Calculated properties

With r2SCAN+rVV10, we obtain for an orthorhombic SrBi2Ta2O9(100)/cubic CuBr(100) junction a work of separation W_sep of 0.80 J/m2, a shortest film–substrate distance of 1.94 Å and an interface dipole potential of -0.33 eV.
With r2SCAN+rVV10 with HSE06 band edges, we obtain for the Nb(110)/α-In2Se3 monolayer (tetrahedral In down) junction (remark: the sheet didn't stay whole; this method failed a lab check: a barrier's change between two contacts, against spectra) a φBn of 0.267 eV and a φBp of 1.27 eV.
With DFT-r2SCAN, we obtain for amorphous SiO2/largely crystalline HfO2 with a mixed oxide layer of 75% Tb and 25% Ca (remark: a learned potential made the glass) a ΔVth of -0.544 V, a thickness increase of 2.446 Å and an energy per cation relative to the crystalline oxide of -0.247 eV.
Calculations on cubic SiGe(110)/tetragonal Ga2AsP(112) [zincblende (110)], coincidence cell 2 with DFT-HSE06 (remark: not checked against measurements) yield a valence band offset of SiGe with respect to Ga2AsP of 0.51 eV and a conduction band offset of SiGe with respect to Ga2AsP of -0.23 eV.
With r2SCAN+rVV10 with HSE06 band edges, we obtain for P4/nmm LaCuOS(001) on P21/c La2Si2O7(001) a valence band offset of LaCuOS with respect to La2Si2O7 of 2.63 eV and a conduction band offset of LaCuOS with respect to La2Si2O7 of -1.46 eV.
With HSE06 + SOC, we obtain for Mg0.125Cd0.25Zn0.625O/ZnO on ZnO(0001) (remark: this method failed a lab check: barrier for holes) a valence band offset of Mg0.125Cd0.25Zn0.625O with respect to ZnO of 0.029 eV.
Calculations on BeTe(001) covered by Dy with DFT-r2SCAN yield an areal energy density of the interface of -1.38 J/m2.
With r2SCAN+rVV10, we obtain for Pm-3m YAg(111) on R-3m SmSI(0001) a shortest film–substrate distance of 3.12 Å and an interface dipole potential of -0.98 eV.
With r2SCAN+rVV10 with HSE06 band edges, we obtain for monolayer MoSe2 on W(100) (remark: the sheet didn't stay whole; this method failed a lab check: a barrier's change between two contacts, against spectra) a φBn of 0.819 eV and a φBp of 0.986 eV.
With r2SCAN+rVV10, we obtain for the Tl(0001)/SnO2-ended BaSnO3(001) interface (remark: this method failed a lab check: a work of adhesion's change between two substrates) a work of separation W_sep of 0.98 J/m2, a work of adhesion Wad (at most 2γ_metal) of 0.94 J/m2 and a Young contact angle θY of 0 degrees.
Calculations on SiGe(001) covered by Hf2Pd with r2SCAN with HSE06 band edges (remark: this method failed its lab check) yield a φBn of 0.46 eV and a φBp of 0.57 eV.
With r2SCAN with HSE06 band edges, we obtain for GaAs(001) covered by YAu (remark: this method failed its lab check) a φBn of 0.13 eV and a φBp of 1.09 eV.
With r2SCAN+rVV10, we obtain for P63/mmc Ti3SiC2(0001) on C2/c LaNbO4(110) (remark: this method failed a lab check: work of separation) a work of separation W_sep of 1.72 J/m2.
Calculations on tetragonal SnO(001)/trigonal Si3N4(10-10) with r2SCAN+rVV10 with HSE06 band edges yield a valence band offset of SnO with respect to Si3N4 of 1.81 eV and a conduction band offset of SnO with respect to Si3N4 of -4.09 eV.
With r2SCAN+rVV10, we obtain for a tetragonal Ca4As2O(001)/hexagonal BN(0001) junction a work of separation W_sep of 0.34 J/m2, a shortest film–substrate distance of 3.09 Å and an interface dipole potential of 0.61 eV.
With r2SCAN with HSE06 band edges, we obtain for Be on diamond(110) (remark: this method failed its lab check) a φBn of 4.26 eV and a φBp of 1.04 eV.